Simulation summary

Task: estimate the HSE06 ΔSCF on r2SCAN+rVV10 geometries result for an N atom (bonded to 2 C and Hf, and to Ga of the surface) of intact adsorbed HfCp(NMe2)3 on bare amorphous InGaZnO4 (coverage 0.86 per nm²) (remark: its lab check passed, but had no case like this; one small patch, and a learned potential made the glass).
Answer: core-level N 1s binding energy (from the vacuum level of the adsorbate-free surface, calibrated to one measured line) 404.24 eV

Q: What does harmonic transition-state theory on rev-vdW-DF2 give for the dissociation of adsorbed HCHO into adsorbed HCO and H on the Al/Ni-terminated NiAl(110) surface (remark: this method missed its lab check on barriers)?
A: The log10 of the forward rate constant in s⁻¹ (200 °C) is 7.0, the log10 of the forward rate constant in s⁻¹ (300 °C) is 8.2, the log10 of the forward rate constant in s⁻¹ (400 °C) is 9.0, the log10 of the backward rate constant in s⁻¹ (300 °C, per site at unit coverages) is 8.6 and the log10 of the reaction probability per collision from the gas (300 °C) is -0.1.

Task: estimate the HSE06 (partly with r2SCAN force constants) + T-matrix and Boltzmann transport result for a Mg_Al center in zinc-blende AlAs (space group F-43m, no. 216) (defects of charge -1 at 1 × 10²⁰ cm⁻³, no scattering by free electrons or holes) (remark: the same calculation in r2SCAN missed its lab check on dopants that give free carriers; the defect's scattering is probably a little low).
Answer: mean phonon-defect scattering rate from the force-constant change alone (0.5 THz) 0.0091 ns⁻¹, mean phonon-defect scattering rate from the force-constant change alone (1 THz) 0.16 ns⁻¹, mean phonon-defect scattering rate from the force-constant change alone (1.5 THz) 1.2 ns⁻¹, mean phonon-defect scattering rate from the force-constant change alone (2 THz) 11 ns⁻¹, mean phonon-defect scattering rate from the force-constant change alone (3 THz) 58 ns⁻¹ and mean phonon-defect scattering rate from the force-constant change alone (4 THz) 33 ns⁻¹

Q: What does PBEsol on r2SCAN geometries give for a neutral V_N center in cubic TiN (space group Fm-3m, no. 225) (rich conditions defined by equilibrium with the elemental solids or by vacancy formation energies falling to zero, other intermetallic or compound phases disregarded) (remark: not checked against measurements)?
A: The formation energy (Ti-rich) is 0.00 eV and the formation energy (N-rich) is 2.54 eV.

Q: What does transition-state theory on rev-vdW-DF2//r2SCAN+rVV10 give for the reaction O-H* + CCTBA → O-Co2(CO)6(C6H10·H)* (CCTBA = dicobalt hexacarbonyl tert-butylacetylene) on OH-terminated amorphous SiO2 (4.1 OH nm⁻²) (1.45 nm² periodic slab, gas held at 10 Pa) (remark: this method missed its lab check on sticking probabilities; one patch of a glass that a learned potential made; the adsorbed and transition states count from slightly different forms of the surface; the reference surface relaxed to a lower form; the slab has a lower form; with estimated vibrations)?
A: The log10 of the rate constant of the reaction from the adsorbed state in s⁻¹ (250 °C) is -0.4.

Task: estimate the transition-state theory on HSE06-D3(BJ)//r2SCAN+rVV10 result for the reaction GeH2(g) + Cl* → GeH2Cl* (insertion in a surface bond) at a surface Si atom on Cl/Si(001)-(2×1) (slab model with a 2.36 nm² lateral cell) (remark: not checked against measurements).
Answer: log10 of the rate of crossing the barrier in s⁻¹ (from the gas at 1 Torr, per free site, 400 °C) 4.1, log10 of the rate of crossing the barrier in s⁻¹ (from the gas at 1 Torr, per free site, 600 °C) 3.6, log10 of the rate of crossing the barrier in s⁻¹ (from the gas at 1 Torr, per free site, 800 °C) 3.3, log10 of the rate of crossing the barrier in s⁻¹ (from the gas at 1 Torr, per free site, 1000 °C) 3.1, log10 of the rate constant of crossing the barrier in s⁻¹ (from the adsorbed state, 400 °C) 11.6 and log10 of the rate constant of crossing the barrier in s⁻¹ (from the adsorbed state, 600 °C) 11.8

Q: What does HSE06-D3//r2SCAN+rVV10 give for SiMe3Cl adsorbed on amorphous Al2O3 with 7.2 OH per nm² (coverage 0.90 per nm², reacted: split into SiC3H9 (on O) and Cl (unbound), 1 Si-Cl bond opened) (remark: not checked against measurements; one small patch, and a learned potential made the glass; the surface is metastable, as it has a lower form; other products may be lower)?
A: The reactive adsorption energy from the gas (negative if exothermic) is -1.70 eV.

Task: estimate the r2SCAN result for Si substituting for Al at the coincidence interface of Al-terminated θ-CuAl2(001) with O-terminated α-quartz SiO2(0001) (substitutional on Al (1.0 Å from the interface plane, one solute per 1.08 nm²), 3:5 commensurate cells, misorientation 15°, SiO2 strains 3.5% and -0.4%) (remark: not checked against measurements; an idealized interface, with no sites tried inside the SiO2; the partner has distorted).
Answer: segregation energy from a substitutional site in bulk CuAl2 (negative if bound) -0.05 eV

Q: What does optB88-vdW//r2SCAN+rVV10 give for the reaction HfI4 → HfI4* (between the inhibitors) at a full inhibitor layer of bis(dimethylamino)dimethylsilane (bound by SiMe2(NMe2)2 → SiC6H17N2* + ½ H2; 1.9 per nm²) on bare Ru(0001) (1.57 nm² cell) (remark: not checked against measurements; the inhibitors move aside, over an unknown barrier)?
A: The reaction energy (from the separated reactants to the adsorbed products) is -2.10 eV.

Task: estimate the HSE06 result for interstitial N in a stack of monoclinic HfO2(010) between TiN(001) electrodes (2.1 Å from the electrode's outer plane at interface 1, 9.4×10¹³ per cm²) (remark: one site in one model; the defect moves or rebonds away from this site; includes a wider rearrangement of the stack; not checked against measurements).
Answer: formation energy at the electrode's Fermi level (against N2 molecules) -3.36 eV

Q: What does r2SCAN give for Al-terminated C2/m CuAl(001) with one adsorbed H atom per cell (cut with its top layer 0.22 Å above the next (Al) layer, termination variant 1, 146 Å² surface cell, cell with β = 125°) (remark: the bare face reconstructs in this cell)?
A: The mean Al-H bond length between added atoms and the substrate is 1.59 Å.

Task: estimate the rev-vdW-DF2 + harmonic transition-state theory result for inward transport of hydrogen atoms at the (100)-oriented palladium surface (θ_H = 1.6 atoms/nm², lowest subsurface minimum ≤ 2.15 Å deep → lowest minimum 2.15–4.3 Å deep, tunneling excluded).
Answer: log10 of the rate constant in s⁻¹ (200 °C) 10.7, log10 of the rate constant in s⁻¹ (300 °C) 11.1 and log10 of the rate constant in s⁻¹ (400 °C) 11.5

Q: What does r2SCAN-D4//ωB97X-D3(BJ) give for the gas-phase dissociative electron attachment e⁻ + AsMe2(SMe) → AsMe(SMe) + CH3⁻ (remark: not checked against measurements)?
A: The thermochemical threshold energy at 0 K is 2.44 eV.

Task: estimate the RPBE//rev-vdW-DF2 result for the reaction Co(acac)2* + H* → Co(acac)* + Hacac* on Co(0001) (Hacac: acetylacetone (enol), acac: acetylacetonate) (remark: only an estimate, as no saddle converged).
Answer: activation barrier from the separately adsorbed reactants 1.37 eV

Q: What does PBE0-D3(BJ)//ωB97X-D3(BJ) give for the reaction NbOBr3(g) → NbOBr2(g) + Br(g) (remark: not checked against measurements)?
A: The bond dissociation energy at 0 K is 3.81 eV.

Task: estimate the r2SCAN+rVV10 result for P21/c-phase ZrO2 doped with lanthanum (6.25% of cations), with oxygen vacancies on 1.56% of oxygen sites for charge compensation and on another 1.56% without compensation (relaxed lattice parameters and positions (zero stress), one Zr30La2O62 SQS, no configurational averaging).
Answer: mean Bader charge of La 2.04 e, mean Bader charge of Zr 2.64 e and mean Bader charge of O -1.34 e

Q: What does harmonic transition-state theory on r2SCAN+rVV10//rev-vdW-DF2 give for SiCl2F* → SiClF* + Cl* on the Si-terminated tetragonal MoSi2(112) surface (remark: the same calculation in rev-vdW-DF2 missed its lab check on barriers; the saddle has no imaginary mode on a rigid slab)?
A: The log10 of the forward rate constant in s⁻¹ (200 °C) is 10.3, the log10 of the forward rate constant in s⁻¹ (300 °C) is 10.7, the log10 of the forward rate constant in s⁻¹ (400 °C) is 10.9 and the log10 of the backward rate constant in s⁻¹ (300 °C, per site at unit coverages) is 8.3.

Q: What does r2SCAN+rVV10//rev-vdW-DF2 give for the dissociation of Al(N(CH3)2)F2* into AlF2* and N(CH3)2* on Al-terminated γ-TiAl(110) (remark: the same calculation in rev-vdW-DF2 missed its lab check; the slab's lower magnetic state isn't used)?
A: The activation barrier from the adsorbed reactant is 1.09 eV and the energy of the transition state relative to the gas-phase reactant is -1.72 eV.

Q: What does r2SCAN give for a Zn atom (bonded to 4 O; 3.63 Å from the defect) at an O vacancy (charge +2; the missing O was bonded to 4 In and 1 Zn; nearest metals Zn at 2.2 Å, In at 2.5 Å, In at 2.6 Å, In at 2.7 Å and In at 2.8 Å) in indium zinc oxide (amorphous, 5 In per 1 Zn) (remark: not checked against measurements; a learned potential made the glass; without the cell's charged background, about 0.2 eV higher per unit of positive charge; with the core hole its sign may differ)?
A: The initial-state Zn 1s binding-energy shift (relative to its element's mean in the defect-free film) is 0.21 eV and the initial-state Zn 1s binding-energy shift (relative to the same atom without the defect) is 0.37 eV.

Q: What does r2SCAN ΔSCF on r2SCAN+rVV10 geometries give for a surface Ru atom (bonded to 6 Al and 4 Ru, and to Br of the adsorbate; 0.1 Å above the adsorbate-free surface's top heavy atom; one of 4 alike) beside intact adsorbed TiBr4 on bare RuAl(110) (coverage 1.00 per nm²) (remark: its lab check passed, but had no case like this; partly dissociated, with a bond stretched by over 18%; its calibration, in a metal, may not carry over; at best metastable, as a reacted form is lower)?
A: The core-level Ru 3d5/2 binding energy (from the Fermi level, calibrated to one measured line) is 278.63 eV.

Task: estimate the r2SCAN+rVV10 result for Al0.67Sc0.33N (wurtzite), Y content 16.7% of cation sites ((0001) layer biaxially strained by -3%, one quasi-random Al24Sc16Y8N48 structure, one polar domain).
Answer: clamped-ion piezoelectric constant e33 -0.67 C/m², internal-strain part of the piezoelectric constant e33 2.69 C/m² and clamped-ion elastic constant C33 351 GPa

Q: What does ωB97M-V//r2SCAN+rVV10 give for Hf(OtBu)4 adsorbed on 4H-SiC(0001), with one OH on each top Si atom (molecularly adsorbed at 0.56 per nm²) (remark: not checked against measurements; an idealized termination)?
A: The adsorption energy (negative if bound) is -0.97 eV.

Q: What does LDA give for Cd-substituted m-phase Hf0.5Zr0.5O2 (P21/c) with a Cd cation fraction of 3.12% and a compensating O-vacancy fraction of 1.56% (relaxed lattice parameters and positions (zero stress), one Zr16Hf15CdO63 SQS, no configurational averaging) (remark: not checked against measurements)?
A: The theoretical band gap (counting any defect levels) is 3.51 eV.

Q: What does DD-RSH-CAM give for As on O's site in HfO2 (space group P42/nmc) (remark: a further charge may be stable; this method missed its lab check)?
A: The highest stable charge is 7 e and the lowest stable charge is -1 e.